formula & system & functional & remark & result \\
\hline
gaseous GeH2(NCMe) & name: (acetonitrile)dihydridogermanium & G0W0@ωB97X-D3(BJ)//ωB97X-D3(BJ) & - & binding energy of occupied level 7 (counted from the highest, with levels of like energy grouped) 18.6 eV \\
gaseous Me2O & name: dimethyl ether & G0W0@ωB97X-D3(BJ)//ωB97X-D3(BJ) & not checked against measurements & binding energy of occupied level 7 (counted from the highest, with levels of like energy grouped) 21.5 eV; binding energy of occupied level 8 (counted from the highest, with levels of like energy grouped) 23.7 eV; binding energy of occupied level 9 (counted from the highest, with levels of like energy grouped) 32.1 eV \\
gaseous Si(nPr)Cl2 & name: dichloro(propyl)silicon & G0W0@ωB97X-D3(BJ)//ωB97X-D3(BJ) & not checked against measurements & binding energy of occupied level 7 (counted from the highest, with levels of like energy grouped) 12.6 eV; binding energy of occupied level 8 (counted from the highest, with levels of like energy grouped) 12.7 eV; binding energy of occupied level 9 (counted from the highest, with levels of like energy grouped) 13.1 eV; binding energy of occupied level 10 (counted from the highest, with levels of like energy grouped) 13.7 eV; binding energy of occupied level 11 (counted from the highest, with levels of like energy grouped) 14.2 eV; binding energy of occupied level 12 (counted from the highest, with levels of like energy grouped) 14.4 eV \\
gaseous Zr(SH)3 & name: tris(sulfanyl)zirconium & G0W0@ωB97X-D3(BJ)//ωB97X-D3(BJ) & not checked against measurements & binding energy of occupied level 7 (counted from the highest, with levels of like energy grouped) 37.1 eV; binding energy of occupied level 8 (counted from the highest, with levels of like energy grouped) 37.6 eV \\
gaseous RhMe(CO) & name: carbonyl(methyl)rhodium & G0W0@ωB97X-D3(BJ)//ωB97X-D3(BJ) & not checked against measurements & binding energy of occupied level 7 (counted from the highest, with levels of like energy grouped) 14.1 eV; binding energy of occupied level 8 (counted from the highest, with levels of like energy grouped) 15.4 eV; binding energy of occupied level 9 (counted from the highest, with levels of like energy grouped) 18.5 eV; binding energy of occupied level 10 (counted from the highest, with levels of like energy grouped) 21.9 eV; binding energy of occupied level 11 (counted from the highest, with levels of like energy grouped) 34.2 eV \\
gaseous PH(NEtMe)2 & name: bis(ethylmethylamino)phosphine & G0W0@ωB97X-D3(BJ)//ωB97X-D3(BJ) & - & binding energy of occupied level 7 (counted from the highest, with levels of like energy grouped) 14.0 eV; binding energy of occupied level 8 (counted from the highest, with levels of like energy grouped) 14.5 eV; binding energy of occupied level 9 (counted from the highest, with levels of like energy grouped) 15.0 eV; binding energy of occupied level 10 (counted from the highest, with levels of like energy grouped) 15.3 eV; binding energy of occupied level 11 (counted from the highest, with levels of like energy grouped) 16.0 eV; binding energy of occupied level 12 (counted from the highest, with levels of like energy grouped) 16.5 eV \\
gaseous Sb(NH2)2 & name: diamidoantimony & G0W0@ωB97X-D3(BJ)//ωB97X-D3(BJ) & not checked against measurements & binding energy of occupied level 7 (counted from the highest, with levels of like energy grouped) 11.7 eV; binding energy of occupied level 8 (counted from the highest, with levels of like energy grouped) 13.0 eV; binding energy of occupied level 9 (counted from the highest, with levels of like energy grouped) 16.2 eV; binding energy of occupied level 10 (counted from the highest, with levels of like energy grouped) 16.5 eV; binding energy of occupied level 11 (counted from the highest, with levels of like energy grouped) 17.2 eV; binding energy of occupied level 12 (counted from the highest, with levels of like energy grouped) 17.8 eV \\
gaseous GeMe3(dmae) & name: (2-dimethylaminoethoxy)trimethylgermane & G0W0@ωB97X-D3(BJ)//ωB97X-D3(BJ) & - & binding energy of occupied level 7 (counted from the highest, with levels of like energy grouped) 13.2 eV; binding energy of occupied level 8 (counted from the highest, with levels of like energy grouped) 13.3 eV; binding energy of occupied level 9 (counted from the highest, with levels of like energy grouped) 13.6 eV; binding energy of occupied level 10 (counted from the highest, with levels of like energy grouped) 13.9 eV; binding energy of occupied level 11 (counted from the highest, with levels of like energy grouped) 14.2 eV; binding energy of occupied level 12 (counted from the highest, with levels of like energy grouped) 14.8 eV \\
gaseous RuF2(CO) & name: carbonyldifluororuthenium & G0W0@ωB97X-D3(BJ)//ωB97X-D3(BJ) & not checked against measurements & binding energy of occupied level 7 (counted from the highest, with levels of like energy grouped) 13.3 eV; binding energy of occupied level 8 (counted from the highest, with levels of like energy grouped) 13.8 eV; binding energy of occupied level 9 (counted from the highest, with levels of like energy grouped) 14.0 eV; binding energy of occupied level 10 (counted from the highest, with levels of like energy grouped) 14.7 eV; binding energy of occupied level 11 (counted from the highest, with levels of like energy grouped) 15.1 eV; binding energy of occupied level 12 (counted from the highest, with levels of like energy grouped) 15.5 eV \\
gaseous HfCp2(OMe) & name: bis(cyclopentadienyl)(methoxo)hafnium & G0W0@ωB97X-D3(BJ)//ωB97X-D3(BJ) & not checked against measurements & binding energy of occupied level 7 (counted from the highest, with levels of like energy grouped) 10.3 eV; binding energy of occupied level 8 (counted from the highest, with levels of like energy grouped) 12.8 eV; binding energy of occupied level 9 (counted from the highest, with levels of like energy grouped) 13.0 eV; binding energy of occupied level 10 (counted from the highest, with levels of like energy grouped) 13.6 eV; binding energy of occupied level 11 (counted from the highest, with levels of like energy grouped) 14.8 eV; binding energy of occupied level 12 (counted from the highest, with levels of like energy grouped) 14.9 eV \\
gaseous HfBr(NMe2)2 & name: bromobis(dimethylamido)hafnium & G0W0@ωB97X-D3(BJ)//ωB97X-D3(BJ) & not checked against measurements & binding energy of occupied level 7 (counted from the highest, with levels of like energy grouped) 11.7 eV; binding energy of occupied level 8 (counted from the highest, with levels of like energy grouped) 11.9 eV; binding energy of occupied level 9 (counted from the highest, with levels of like energy grouped) 13.2 eV; binding energy of occupied level 10 (counted from the highest, with levels of like energy grouped) 13.5 eV; binding energy of occupied level 11 (counted from the highest, with levels of like energy grouped) 14.1 eV; binding energy of occupied level 12 (counted from the highest, with levels of like energy grouped) 15.3 eV \\
gaseous CuHCl & name: chlorohydridocopper & G0W0@ωB97X-D3(BJ)//ωB97X-D3(BJ) & not checked against measurements & binding energy of occupied level 7 (counted from the highest, with levels of like energy grouped) 14.7 eV; binding energy of occupied level 8 (counted from the highest, with levels of like energy grouped) 15.2 eV; binding energy of occupied level 9 (counted from the highest, with levels of like energy grouped) 16.3 eV; binding energy of occupied level 10 (counted from the highest, with levels of like energy grouped) 23.9 eV \\